According to r²SCAN+rVV10, Mo₆MnTe₆ [C2/m] (remark: not the ground state) has a DOS within ~0.4 eV of EF of 0.181 states/eV per atom, a near-EF spin polarization of -16.45 % and a largest local magnetic moment (spin contribution) of 4.423 μB.

According to r²SCAN+rVV10, B substituting for C (site 6 of 8) in TiSi7C8 [Cm] (1 in 16) has a net magnetic moment of the simulation cell (spin only) of 1 μB and a largest local magnetic moment (spin contribution) of 0.286 μB.

At the DFT-r2SCAN level, a neutral Zn antisite on the Cu site (site 1 of 3) in Sc₃Cu₂Zn [P3̄m1] (supercell size: 36 atoms) shows an average outward displacement of the defect's nearest neighbors of 0.036 angstrom and a maximum displacement of a host atom from its unrelaxed position of 0.044 angstrom.

At the DFT-HSE06 level, HfTiNi8 [P4/m] shows a calculated electronic band gap of 0.00 eV.

According to r²SCAN+SOC, a Hf atom occupying a W lattice site (site 2 of 2) in W₄Mo₃C₇ [P6̄m2] (x_Hf = 25%) has a DOS within ~0.4 eV of EF of 0.298 states/eV per atom.

At the DFT-r2SCAN level, the (100) face of BaCo₂Si₂ [I4/mmm] (7.8 Å thin film) shows a workfunction of 2.74 eV.

According to DFT-PBEsol, the (010) face of ZrTiSiGe [Pm] (16.6 Å thin film) has a DOS within ~0.2 eV of EF of 0.492 states/eV per atom.

According to DFT (LDA), a neutral C interstitial in Mg3IrZn8 [Cm] (36-atom cell, from the pure elements) (remark: doubtful: it includes the strain energy of another functional's geometry) has an E_form of 3.03 eV.

At the BLYP level, a B atom occupying a Zn lattice site (site 2 of 4) in Hg₃Zn₄Te₇ [P1] (1 out of 8) (remark: doubtful: it includes the strain energy of another functional's geometry) shows a substitution energy E_sub of 3.13 eV.

At the r²SCAN+rVV10 level, Pb substituting for Sb (site 3 of 3) in Sb2Se [P-3m1] (1 in 24) (remark: doubtful: it includes the strain energy of another functional's geometry) shows a substitution energy E_sub of 0.33 eV.

At the MS-PBEl level, the (100) face of Pt₃Pd₇ [C2/m] (13.7 Å thin film) (remark: doubtful: it includes the strain energy of another functional's geometry) shows a surface formation energy of 1.93 J/m².

According to MACE-MPA-0 (machine-learned potential), the neutral H interstitial in SnSi₅ [P3m1] (Sn-rich limit, 36-atom supercell) has an E_form of 0.83 eV.